formula & space group & system & theory & result & experiment \\
\hline
Y2CBr2 & R-3m & sheet, 1 layer & HSE06+D3 & calculated minimum direct energy gap 1.724 eV; hole conductivity effective mass (directional harmonic mean) 0.727 m0 & - \\
hexagonal La2O3 & P-3m1 & Si substituting for O (6-fold site), 11.1% Si & RS-DDH & calculated widest band gap in the vicinity of the Fermi level 1.301 eV; calculated electronic gap between occupied and empty levels 1.048 eV; net spin magnetic moment per cell 2 μ_B; maximum spin magnetic moment on a single atom 0.482 μ_B & undoped La2O3 (P-3m1): band gap = 5.4 eV \\